{"compound": "SrCaHgP2", "space_group": "Cmc21, no. 36", "system": "(100) slab, t_film = 8.5 Å", "method": "vdW-DF3-opt1", "remark": "doubtful: it includes the strain energy of another functional's geometry", "surface formation energy [J m⁻²]": 1.06}
{"compound": "Y3Sc2InN6", "space_group": "P2/m, no. 10", "system": "point defect Sc_{Y}⁰ (site 1 of 2), 24 atoms per supercell", "method": "GW (G0W0@PBE)", "calculated maximum bandgap in the neighbourhood of the Fermi energy [eV]": 1.133, "calculated energy separation between the highest filled and lowest empty states [eV]": 1.133}
{"compound": "U3PdPt2In3", "space_group": "P-6, no. 174", "method": "GGA-PBEsol", "E_form [eV per atom]": -0.27}
{"compound": "BaMg2Ag4", "space_group": "I4/mmm", "system": "neutral Mg-on-Ag antisite, 28-atom cell", "method": "r²SCAN", "DOS within ~0.4 eV of E_F [states/eV per atom]": 0.384}
{"compound": "Hf2NbCN2", "space_group": "I4mm, no. 107", "system": "point defect Ta_{Hf} (next to 4 C and 2 N), substituted fraction x = 1/10", "method": "HSE", "DOS within ~0.4 eV of E_F [states/eV per atom]": 0.251}
{"compound": "In2Al3P4Sb", "space_group": "Cm, no. 8", "method": "PET-OMat-S (machine-learned potential)", "arithmetic mean of the Voigt and Reuss shear moduli [GPa]": 35.69, "Hill Young's modulus E_H [GPa]": 90.40, "VRH Poisson's ratio": 0.266, "theoretical Vickers hardness (H_v, empirical model) [GPa]": 5.389, "longitudinal wave velocity of the polycrystalline aggregate [km s⁻¹]": 5.450, "v_t (polycrystal) [km s⁻¹]": 3.076}
{"compound": "NiAs-type PtSn", "system": "point defect Si_{Pt}, substituted fraction x = 1/16", "method": "r2SCAN+SOC", "remark": "doubtful", "substitution energy E_sub [eV]": 2.15}
{"compound": "AgCuAu2Sn2", "space_group": "C2/m, no. 12", "system": "point defect Pd_{Ag}, substituted fraction x = 1/6", "method": "GGA-PBEsol", "substitution energy E_sub [eV]": -0.74}
{"compound": "AgSO4", "space_group": "I-4, no. 82", "system": "(100) slab, t_film = 5.9 Å", "method": "LDA", "work function [eV]": 7.47}
{"compound": "Sc6ReO12", "space_group": "R-3", "system": "neutral O vacancy (4-fold site), 38-atom cell, from the pure elements", "method": "r²SCAN", "defect formation energy [eV]": 4.19}
{"compound": "Gd2YZn6Al6", "space_group": "Fmmm, no. 69", "method": "r²SCAN", "net spin moment [μB/atom]": 0.95}
{"compound": "ScGeO", "space_group": "P4/nmm", "system": "(100) surface, 7.4 Å film", "method": "r²SCAN", "work function [eV]": 3.97}
{"compound": "Ti3Ga", "space_group": "Pm-3n, no. 223", "system": "point defect V_{Ti}⁰, 32 atoms per supercell", "method": "r2SCAN+D3(BJ)", "DOS within ~0.4 eV of E_F [states/eV per atom]": 1.175}
{"compound": "Hf3In", "space_group": "P63/mmc", "method": "GGA-PBEsol", "single-crystal elastic constant C33 [GPa]": 222.8, "single-crystal elastic constant C44 [GPa]": 53.71, "VRH Poisson's ratio": 0.294, "longitudinal wave velocity of the polycrystalline aggregate [km s⁻¹]": 3.821, "v_t (polycrystal) [km s⁻¹]": 2.065, "Debye temperature derived from elastic moduli [K]": 248.9}
{"compound": "Sc4B7C", "space_group": "P6/mmm, no. 191", "system": "well-separated dopants", "method": "SCAN", "remark": "doubtful: it includes the strain energy of another functional's geometry", "pair association energy (negative favors association) [eV]": -0.070}
{"compound": "HfTiSi", "space_group": "P-62m, no. 189", "system": "(10-10) slab, t_film = 18.0 Å", "method": "HSE", "DOS within ~0.2 eV of E_F [states/eV per atom]": 0.496}